First-principles data

| Formula | Symmetry | Method | Result |
|---|---|---|---|
| Hf2ZrPd3 | P4/mmm | r²SCAN | shear modulus of elasticity 33.1 GPa; Young modulus 92.0 GPa; ν 0.39; density 11.5 g cm⁻³; modulus of hydrostatic compression 141 GPa; universal anisotropy factor AU 0.45 |
| Rb2NaTiCl6 | No. 71 | r2SCAN+U+rVV10 shifted to the HSE06 gap | refractive index at 589 nm for light polarized along a 1.75; index of refraction along b at a wavelength of 589 nm 1.74; index of refraction along c at a wavelength of 589 nm 1.73 |
| CeBe13 | No. 226 | r²SCAN | heat of formation -0.16 eV/atom |
| BiNi2Te3 | No. 166 | r2SCAN+rVV10 | 6s-projected local density of states at the Fermi level per eV per bismuth atom 0.010; 6p-projected local density of states at the Fermi level per eV per bismuth atom 0.69; 3d-projected local density of states at the Fermi level per eV per nickel atom 0.37; 5s-projected local density of states at the Fermi level per eV per tellurium atom 0.017; 5p-projected local density of states at the Fermi level per eV per tellurium atom 0.37 |
| Cu3Ga3Te4Se2 | No. 5 | r2SCAN+rVV10 | rate of change of the band gap with pressure 65.1 meV/GPa; calculated volume deformation potential of the band gap aV -4.03 eV; calculated logarithmic volume derivative of the minimum direct bandgap -4.03 eV; modulus of hydrostatic compression 61.9 GPa |
| MnRh2Te2Se2 | C2/m | r²SCAN | number of 3d electrons per manganese atom in filled states 5.4; mean energy of the filled manganese 3d states measured from the Fermi level -3.59 eV; number of 4d electrons per rhodium atom in filled states 8.2; mean energy of the filled rhodium 4d states measured from the Fermi level -2.97 eV; number of 5s electrons per tellurium atom in filled states 1.8; mean energy of the filled tellurium 5s states measured from the Fermi level -12.09 eV |
| Mg2TiTaN4 | P2/m | r²SCAN | imaginary dielectric function ε2 (interband only) at 3 eV 10; imaginary dielectric function ε2 (interband only) at 5 eV 4.2 |
| TlW(PO4)2 | P-1 | r2SCAN+U | volume per atom 14.8 Å^3/atom |